DFT results

Crystal	Symmetry	Theory	Remark	Result
Ba16Hf15TeO48	R3m	r2SCAN meta-GGA	-	hole self-trapping energy 1.11 eV; depth of the self-trapped hole's level 2.33 eV
columbite-type CaNb2O6	-	r2SCAN meta-GGA	-	hole self-trapping energy 0.55 eV; depth of the self-trapped hole's level 1.73 eV
AlF19H20Mg5O21Zn14	P1, no. 1	r2SCAN meta-GGA	-	hole self-trapping energy 1.44 eV; depth of the self-trapped hole's level 2.99 eV
Ca4Al6O12(O2)	Fmm2	r2SCAN meta-GGA	-	hole self-trapping energy 1.46 eV; depth of the self-trapped hole's level 2.94 eV; depth of the level of a hole self-trapped on O 2.94 eV
Rb2PdH4	P42/mnm	r2SCAN meta-GGA	-	hole self-trapping energy 0.72 eV; depth of the self-trapped hole's level 2.20 eV
monoclinic LaO4V	-	r2SCAN meta-GGA	-	hole self-trapping energy 0.48 eV; depth of the self-trapped hole's level 1.66 eV
BrF3Ge2	P212121, no. 19	r²SCAN+rVV10	-	hole self-trapping energy 0.91 eV; depth of the self-trapped hole's level 2.37 eV
BeGaN3Si	P21, no. 4	r2SCAN meta-GGA	no self-trapped carrier was found	hole self-trapping energy 0.00 eV
GeMgO3 ilmenite	-	r2SCAN meta-GGA	-	hole self-trapping energy 0.81 eV; depth of the self-trapped hole's level 2.14 eV
ZnInF3	Pm-3m	r²SCAN+rVV10	-	hole self-trapping energy 1.08 eV; depth of the self-trapped hole's level 2.60 eV
cesium aluminum fluoride (CsAlF4)	P4/mbm, no. 127	r²SCAN+rVV10	-	hole self-trapping energy 1.42 eV; depth of the self-trapped hole's level 4.08 eV; hole hopping barrier 0.25 eV
Cd2Zn2Ta2O9	P-3c1	r2SCAN meta-GGA	-	hole self-trapping energy 0.35 eV; depth of the self-trapped hole's level 1.13 eV
langasite-type Ga2Ge4O14Sr3	-	r2SCAN meta-GGA	-	hole self-trapping energy 0.89 eV; depth of the self-trapped hole's level 2.15 eV
alpha-Bi2O3	-	r2SCAN meta-GGA	-	hole self-trapping energy 0.26 eV; depth of the self-trapped hole's level 1.00 eV
La8Li2O26Si6	P-3, no. 147	r2SCAN meta-GGA	-	hole self-trapping energy 1.36 eV; depth of the self-trapped hole's level 2.81 eV
GeNa2Se3	P21/c, no. 14	r²SCAN+rVV10	-	hole self-trapping energy 0.04 eV; depth of the self-trapped hole's level 0.47 eV
LiAlS2	I-42d	r2SCAN meta-GGA	-	hole self-trapping energy 0.31 eV; depth of the self-trapped hole's level 1.23 eV
AsLiO6Te	P42nm, no. 102	r2SCAN meta-GGA	-	hole self-trapping energy 0.21 eV; depth of the self-trapped hole's level 1.31 eV
F5NaOTe	P1, no. 1	r2SCAN meta-GGA	-	hole self-trapping energy 1.45 eV; depth of the self-trapped hole's level 3.04 eV
LiCuAl2S4	Pc	r2SCAN meta-GGA	-	hole self-trapping energy 0.11 eV; depth of the self-trapped hole's level 0.36 eV
trirutile LiNbO6W	-	r2SCAN meta-GGA	-	hole self-trapping energy 0.36 eV; depth of the self-trapped hole's level 1.33 eV
calcium cadmium oxide (Ca3CdO4)	Pm-3m, no. 221	r2SCAN meta-GGA	-	hole self-trapping energy 0.07 eV; depth of the self-trapped hole's level 0.45 eV
FKO3Te	P21/c, no. 14	r²SCAN+rVV10	-	hole self-trapping energy 1.23 eV; depth of the self-trapped hole's level 2.68 eV
scheelite-type HfO4Si	I41/a, no. 88	r2SCAN meta-GGA	-	hole self-trapping energy 0.48 eV; depth of the self-trapped hole's level 1.57 eV
BaGe4O9	P321, no. 150	r2SCAN meta-GGA	-	hole self-trapping energy 0.94 eV; depth of the self-trapped hole's level 2.34 eV
As4O8	C2/c, no. 15	r²SCAN+rVV10	-	hole self-trapping energy 0.42 eV; depth of the self-trapped hole's level 2.28 eV
Cs2C2O4	Pbam	r²SCAN+rVV10	-	hole self-trapping energy 1.21 eV; depth of the self-trapped hole's level 3.04 eV
B2O3	Cmcm, no. 63	r²SCAN+rVV10	-	hole self-trapping energy 0.69 eV; depth of the self-trapped hole's level 2.06 eV
potassium magnesium tin oxide (K2MgSnO4)	Pc, no. 7	r2SCAN meta-GGA	-	hole self-trapping energy 0.76 eV; depth of the self-trapped hole's level 1.87 eV
CsH2RbSSe	Pm, no. 6	r²SCAN+rVV10	-	hole self-trapping energy 0.68 eV; depth of the self-trapped hole's level 2.24 eV
HfMo2O8	P-31c	r²SCAN+rVV10	-	hole self-trapping energy 0.95 eV; depth of the self-trapped hole's level 2.39 eV
potassium vanadium oxide (KVO3)	Pbcm, no. 57	r2SCAN meta-GGA	-	hole self-trapping energy 0.68 eV; depth of the self-trapped hole's level 1.68 eV